First-principles data

LiMg$_{2}$ReN$_{4}$ (Pmn2$_{1}$), temp. 300 K; r²SCAN; median mean free path Λ of thermal energy carriers: 68 nm; median group speed of heat-conducting phonon modes: 3.1 km s⁻¹; τ$_{median}$ of heat-conducting phonons: 22 ps